Calculated properties

When tetragonal PbZnTe2 in #123 is calculated with DFT-HSE06, the density of states within about 0.2 eV of the Fermi energy is 0.253 states/eV per atom.
We ran DFT-HSE06 on hexagonal AgCo7 in #187 (remark: doubtful: the cell isn't fully relaxed) and found that its density of states within about 0.2 eV of the Fermi energy is 0.226 states/eV per atom, its degree of spin polarisation around EF is 3.31 % and its largest on-site spin moment is 2.286 μ_B.
When trigonal Nb3CrAl2C2 in #156 is calculated with SCAN, the density of states within about 0.2 eV of the Fermi energy is 0.386 states/eV per atom.
When cubic VCo in #221 (under uniaxial strain of +3% in the [111] direction, other dimensions fixed) is calculated with r2SCAN+SOC, the density of states within about 0.2 eV of the Fermi energy is 0.531 states/eV per atom, the largest on-site spin moment is 1.509 μ_B and the maximum on-site orbital magnetic moment (absolute value) is 0.041 μ_B.
When tetragonal Lu2CuO4 in #139 is calculated with DFT-PBEsol, the density of states within about 0.2 eV of the Fermi energy is 0.096 states/eV per atom.
We ran TPSS on rhombohedral Li2CaAg2P2 in #166 (-2.4% equibiaxial strain in (10-10)) and found that its density of states within about 0.2 eV of the Fermi energy is 0.103 states/eV per atom.
We ran r2SCAN+rVV10 on rhombohedral Ta4SiC5 in #160 and found that its density of states within about 0.2 eV of the Fermi energy is 0.502 states/eV per atom.
We ran DFT (LDA) on rhombohedral CsRuO3 in #166 and found that its density of states within about 0.2 eV of the Fermi energy is 0.454 states/eV per atom.